Formula, Symmetry, Case, Method, Remark, Result
a-SiO₂ terminated by OH at an areal density of 4.1 nm⁻², -, "band of the Si-I stretch of I bonded to Si (mixed with the skeletal bend at SiH2 bonded to I and O; one mode per cell) at the reacting site after the step O-H* + SiH2I2 → O-SiH2I* + HI, 1.5 nm² supercell", r2SCAN+rVV10, "such values missed their lab check in r2SCAN+rVV10; one small patch, and a learned potential made the glass; the product may have lower forms; less sure, as it couples to atoms that were held", harmonic wavenumber 361 cm-1; harmonic wavenumber with D in place of H 349 cm-1
glassy In₂O₃, -, "O atom (bonded to 4 In; 3.98 Å from the defect) at an O vacancy (charge +2; the missing O was bonded to 3 In; nearest metals In at 2.5 Å, In at 2.7 Å, In at 2.8 Å, In at 2.9 Å and In at 3.6 Å)", r2SCAN, such values missed their lab check; a learned potential made the glass, quadrupole coupling C_Q of ¹⁷O 1.82 MHz; field-gradient asymmetry η 0.46
β-trisilicon tetranitride, -, "manganese dopant on a silicon site (Mn_Si), charge 0, spin 3/2, about Cs symmetry, nucleus: Mn with 4 N at 1.80 to 1.85 Å, part of the defect and with the most spin", PBEsol on HSE06 geometries, not checked against measurements, quadrupole coupling eQVzz/h of ⁵⁵Mn -83.0 MHz
clean Cu(110) surface, -, "reaction H2 → H* + H*, 1.08 nm² surface unit cell", r2SCAN+rVV10, this method missed its lab check on barriers, activation barrier (from the adsorbed state) 0.45 eV; transition-state energy (relative to the separated reactants) 0.28 eV
the reaction Zn(C2H5)(acac)* → Zn(acac)* + C2H5* on Ni(111), -, acac: acetylacetonate, optB88-vdW//rev-vdW-DF2, this method puts whole depositions too far uphill, reaction energy (each species adsorbed separately) -0.16 eV
Pca2_1 ZrO₂ (001) slab in vacuum (6 cation layers), -, "c as the polar axis, biaxial strain of +3%, no adsorbates, positive and negative faces defined by the unrelaxed slab's polarization", one-shot HSE06 on r2SCAN+rVV10 orbitals and geometries, "not checked against measurements; the film left that phase as it relaxed, and what it became depends on the search; the k-mesh can miss a band edge", ionisation energy (polarization's positive face) 8.33 eV; ionisation energy (polarization's negative face) 8.34 eV; electron affinity (polarization's positive face) 3.21 eV; electron affinity (polarization's negative face) 3.23 eV; computed band gap (counting any surface states) 5.11 eV
"H-covered silicon (001) surface with 2×1 periodicity, apart from the reaction site, containing one C atom in the nearest like top-layer site not bonded to the reaction site", -, "reaction Si2H6(g) → SiH3* + SiH3* (dissociative adsorption) at the two atoms of one dimer (bare Si and bare Si), surface cell area 2.36 nm²", transition-state theory on r2SCAN+rVV10, this method missed its lab check on barriers, "log10 of the rate constant of crossing the barrier in s⁻¹ (from the adsorbed state, 800 °C) 10.3; log10 of the rate constant of crossing the barrier in s⁻¹ (from the adsorbed state, 1000 °C) 10.6"
the aqueous cleavage of the Zr-N bond of Zr(OH)3-NHZr(OH)3 (a cluster model of the oxidised surface of a nitride of Zr) by acid hydrolysis with H3O⁺, -, "3 further explicit waters, etchant at 1 mol/L, hydrolysis", LC-ωPBE-D3(BJ)/SMD//B3LYP-D4, "this method missed its lab check; rough, as its top isn't a saddle; the metal has fewer neighbors than in many solids, so may react far more easily than its film; the metal may hold too few waters; ωB97M-V's barriers on metals are below measured ones; forms with a further bridge, which can be much lower, were left out", "Gibbs energy barrier at 25 °C (largest rise from the reactants or any minimum reached first) 53.6 kJ/mol; log10 of the Eyring rate per bond in s⁻¹ (25 °C, 1 mol/L of etchant) 3.4"
the gas-phase ion-pair formation e⁻ + Sn(SiCl3)Cl3 → Sn(SiCl3)Cl2⁺ + Cl⁻ + e⁻, -, -, r2SCAN-D4//ωB97X-D3(BJ), not checked against measurements, thermochemical threshold energy at 0 K 7.81 eV
antiparallel bilayer of GaSe in AbbA CbbC stacking, -, "bottom-up stacking notation, uppercase anions", optB86b-vdW, not checked against measurements, interlayer shear mode of rigid layers 13.9 cm-1; interlayer breathing mode of rigid layers 23.9 cm-1
Hf(NH₂)₃⁻ + Cl dissociation channel of electron attachment to an isolated HfCl(NH₂)₃ molecule, -, -, CCSD(T)//ωB97X-D3(BJ), not checked against measurements, thermochemical threshold energy at 0 K 5.05 eV
wurtzite gallium mononitride, P6₃mc, "vacancy-germanium pair (V_Ga–Ge_Ga), charge +1, spin 3/2, about C1 symmetry, nucleus: Ga with 4 N at 1.93 to 1.94 Å, 1.93 Å from the atom with the most spin", PBEsol on HSE06 geometries, the ground state is unsure; the isotropic part lacks core polarization, isotropic ⁶⁹Ga hyperfine coupling a -29.9 MHz; axial ⁶⁹Ga hyperfine coupling b (A∥ = a + 2b) -0.73 MHz
an isolated pair of neutral K and Bi atoms, -, "lowest electronic state found, relative to the separate atoms", scalar-relativistic r2SCAN, not checked against measurements, interaction energy (0.3 Å apart) 9062.4 eV; interaction energy (0.35 Å apart) 6114.9 eV; interaction energy (0.4 Å apart) 4236.0 eV; interaction energy (0.45 Å apart) 3012.9 eV; interaction energy (0.5 Å apart) 2207.2 eV; interaction energy (0.6 Å apart) 1266.6 eV
Si–C cleavage reaction of Si(CH₂SiH₃)₂F-CH₂SiH₃ (a cluster modeling SiC or SiCO) with HF in water, -, "explicit solvation by 3 further H2O, 1 mol dm⁻³ etchant, by an associative mechanism", PBE0-D3(BJ)/SMD//B3LYP-D4, this method missed its lab check, "Gibbs energy barrier at 25 °C (largest rise from the reactants or any minimum reached first) 164.2 kJ/mol; log10 of the Eyring rate per bond in s⁻¹ (25 °C, 1 mol/L of etchant) -16.0"
"indium gallium oxide (amorphous, 1 In per 1 Ga)", -, "O atom (neighbours Ga at 1.82 Å (which has 4 O), In at 2.11 Å (6 O), In at 2.14 Å (5 O); 3.94 Å from the defect) at interstitial H (charge -1; as H on metal; nearest metals In at 1.8 Å, Ga at 2.3 Å, Ga at 2.9 Å, In at 3.0 Å and Ga at 3.2 Å)", HSE06 ΔSCF on r2SCAN geometries, "not checked against measurements; a learned potential made the glass; usually not the lowest form at this charge; without the cell's charged background, about 0.2 eV higher per unit of positive charge", core-level O 1s binding-energy shift (relative to its element's mean in the defect-free film) -0.29 eV
clean Mo(110) surface, -, "reaction tBuCOOH → C5H9O* + O* + H* (in which further bonds part too; tBuCOOH = pivalic acid), 1.12 nm² surface unit cell", optB88-vdW//r2SCAN+rVV10, r2SCAN+rVV10 missed its lab check on barriers, activation barrier (from the adsorbed state) 0.50 eV; transition-state energy (relative to the separated reactants) -1.44 eV